Compound, Space group, System, Method, Remark, Result
Ca3Sn, "P63/mmc, #194", "(0001) surface, film thickness 11.1 Å", PBEsol, -, density of states within about 0.2 eV of the Fermi energy 0.766 states/eV per atom
Ni5AlSe2, "I4/mmm, #139", "2D slab, 2-layer stack", vdW-DF3-opt1, -, density of states within about 0.2 eV of the Fermi energy 0.473 states/eV per atom
Ca6Pt5Ag, -, "(010) surface slab, approx. thickness: 7 Å, orientation: {110} (parent cubic basis), substitution: Sr for outermost Ca", MVS, doubtful, density of states within about 0.2 eV of the Fermi energy 0.209 states/eV per atom
HfCoAl2, Cmcm, -, PBEsol, -, density of states within about 0.2 eV of the Fermi energy 0.498 states/eV per atom; Voigt–Reuss–Hill shear modulus 77.77 GPa; polycrystalline Young's modulus (Hill) 198.2 GPa; ν_H 0.274; longitudinal sound speed in the polycrystalline material 5.589 km/s; shear sound speed (polycrystalline) 3.116 km/s
Mg8Bi, I4/mmm, -, HSEsol+SOC, -, density of states within about 0.2 eV of the Fermi energy 0.358 states/eV per atom
PtZn3, "I4/mmm, #139", "(100) surface, film thickness 9.3 Å", HSE06, -, density of states within about 0.2 eV of the Fermi energy 0.238 states/eV per atom
CaVGe3, "P63/mmc, #194", -, HSE06, -, density of states within about 0.2 eV of the Fermi energy 0.351 states/eV per atom
WCr, "Pm-3m, #221", "(110) surface, film thickness 4.2 Å", LDA, -, density of states within about 0.2 eV of the Fermi energy 1.249 states/eV per atom